Calculated properties

F-covered α-cristobalite SiO₂(101), 4.9 F per nm², etch step (*O)SiF3 + Cl(g) → *O• + SiClF3(g) (Cl• breaking the last Si-O back bond, from the Si side; once the site has reacted with 2 HF), 1.63 nm² surface cell / transition-state theory on HSE06-D3(BJ)//r2SCAN+rVV10 with a CCSD(T) cluster correction (remark: this method missed its lab check on barriers; semilocal DFT tends to lower or remove radicals' barriers) / log10 of the surface reaction rate constant in s⁻¹ at 25 °C, from the adsorbed state: -21.3 / log10 of the surface reaction rate constant in s⁻¹ at 250 °C, from the adsorbed state: -6.6
wolfram (Im3̄m), ordered alloy formed by replacing 1 out of every 16 W atoms with Ta, W₁₅Ta (Pm-3m), neutral cell, [100] uniaxial tension with lateral and shear stresses relaxed / RPBE / σ_true (tension, ε = 15%): 27.8 GPa / σ_true (tension, ε = 17.5%): 27.7 GPa / σ_true (tension, ε = 20%): 25.4 GPa
wurtzite zinc monoxide (P6₃mc), Sn_Zn–Ag_Zn pair, charge +2, spin 1/2, about C1 symmetry, nucleus: Zn with 4 O at 1.94 to 2.00 Å, 3.05 Å from the atom with the most spin / DD-PBE0 on HSE06 geometries / Voronoi atomic spin population ρ: 0.009 electrons
fluorinated rutile TiO₂(110) surface with 5.2 terminal and 5.2 bridging F atoms per nm², etch step *TiF2 + *O + HF(g) + H2O(g) → *TiF2-F + *O-H + H2O(g) (HF splitting its H-F bond over TiF2 and O, with H2O as the proton's relay), site with one Ti having initial d(Ti–O) = 1.86, 1.90, 1.90, 2.02 Å and d(Ti–F) = 1.97, 1.97 Å, cell area 1.15 nm² / RPBE//r2SCAN+rVV10 (remark: not checked against measurements; a better way to the gas may need less; sensitive to the slab's thickness; the product is barely a minimum; the surface is metastable, as it has a lower form) / E_des of the gaseous product: 0.09 eV
4H-carborundum (P6₃mc), Zn_Si defect, Si(h) site, total magnetization 1 μ_B (q = -1) and 0 μ_B (q = -2) / DD-r2SCAN (remark: such values missed their lab check) / classical (Franck-Condon) emission energy for radiative electron capture at charge -1: 1.66 eV / Franck-Condon photoionization energy for electron release from charge -2: 2.44 eV / vertical optical emission energy, defect to valence band, charge -2 before capture: 1.06 eV / vertical valence-band-to-defect transition energy, initial charge -1: 1.85 eV
non-crystalline HfO₂ with 6.7 surface OH per nm², reaction O-AlMe2* + H2O → O-AlMe(OH)* + CH4 (co-reactant's ligand exchange; following O-H* + AlMe3 → O-AlMe2* + CH4; the grafted Al is bonded to one O and one OH of the surface), 1.19 nm² surface cell / transition-state theory on ωB97M-V//r2SCAN+rVV10 (remark: r2SCAN+rVV10 missed its lab check on barriers; a higher saddle may lie on the way; one patch of a glass that a learned potential made; the barrier may be largely the molecule's release from another site; this method's largest rise lies between other states) / log10 of the surface reaction rate constant in s⁻¹, starting from the adsorbed state, at 300 °C: 5.4 / log10 of the surface reaction rate constant in s⁻¹, starting from the adsorbed state, at 400 °C: 6.5
gaseous Nb(NtBu)H2, name: (tert-butylimido)dihydridoniobium / binary-encounter-Bethe (BEB) theory on G0W0 levels//ωB97X-D3(BJ) (remark: not checked against measurements) / total electron impact ionisation cross-section at 8 eV: 0.0893 Å² / total electron impact ionisation cross-section at 10 eV: 0.440 Å² / total electron impact ionisation cross-section at 12 eV: 1.63 Å² / total electron impact ionisation cross-section at 15 eV: 4.31 Å² / total electron impact ionisation cross-section at 20 eV: 9.19 Å² / total electron impact ionisation cross-section at 30 eV: 15.5 Å²
interstitial H near the HfO₂/Ge(001) interface, interface 2 (lower (001) face of Ge, against HfO₂), 5.3 Å into the Ge, coordinated by 2 Ge in charge state +1 and by 1 Ge in charge state -1 / HISS (remark: one site in one model; a metastable level in HSE06; its depth differs with its charge; the same calculation in HSE06 missed its lab check) / thermodynamic transition level ε(+1/0) relative to the Ge valence band maximum: 0.85 eV